Calculated properties

| formula | space group | method | result |
|---|---|---|---|
| SrCaTi2O6 | P4/mmm, no. 123 | SevenNet-l3i5 (machine-learned potential) | atomic volume 12 Å^3/atom |
| Sn2Si3Ge5 | I-4m2 | SevenNet-l3i5 (machine-learned potential) | B0 66 GPa |